crystal	space group	system	theory	remark	result	experimental value
Ca6VO8	I4/mmm	-	GGA-PBEsol	-	spin polarization P close to the Fermi level 98.74 %; maximum site-projected spin moment 0.834 μ_B	-
InGaBAs3	Imm2	Sn substituting for In, 1 in 5	mBEEF	-	calculated widest band gap in the vicinity of the Fermi level 0.292 eV; calculated E_gap (HOMO-LUMO) 0.000 eV	-
La3IrIn3Sn2	P31m	neutral In vacancy, 27-atom cell	GGA-PBEsol	-	electronic density of states near the Fermi level (within about 0.4 eV) 0.468 states/eV per atom	-
MgGa2Se2Te2	P1	Al atom occupying a Mg lattice site, substituted fraction x = 1/5	r2SCAN+rVV10	doubtful: it includes the strain energy of another functional's geometry	ΔE_sub 2.0 eV	-
TaVW4	P4/mmm	neutral Ta-on-V antisite, 24-atom cell	GGA-PBEsol	-	electronic density of states near the Fermi level (within about 0.4 eV) 0.454 states/eV per atom	-
(010) CoNi3Si4 surface	Pmc2_1	thickness t = 11.3 Å	PET-OMat-S (machine-learned potential)	-	E_surf 2.6 J/m2	-
TaMo2S6	Cm	-	MACE-MPA-0 (machine-learned potential)	doubtful: it includes the strain energy of another functional's geometry	formation energy per atom -0.9 eV per atom	-
Al4P2AsSb	Amm2	Te atom occupying an As lattice site, substituted fraction x = 1/6	HSE	-	calculated widest band gap in the vicinity of the Fermi level 0.887 eV; calculated E_gap (HOMO-LUMO) 0.000 eV	-
(110) Zr2N2O surface	C2/m	thickness t = 11.7 Å	r2SCAN+D3(BJ)-ATM	-	E_surf 2.1 J/m2	-
KCu2TaSe4	Pm	neutral Ar interstitial, 32-atom simulation cell, with respect to the elemental phases	r²SCAN	-	E_f 1.0 eV	-
LaYRhCu	-	slab cut parallel to the (110) plane, about 10 Å thick, with scandium in place of the outermost lanthanum	PBEsol+U	doubtful	electronic density of states near the Fermi level (within about 0.2 eV) 0.971 states/eV per atom	-
MgZn2-type YbCd2	-	-	r²SCAN	-	unit-cell edge length a 5.961 angstrom; lattice parameter c 9.426 angstrom; theoretical density 9.111 g/cm3; mean nearest-neighbor separation 3.069 angstrom; minimum nearest-neighbour distance 2.909 angstrom	a = 5.991, c = 9.596 Å (MgZn2 type (C14))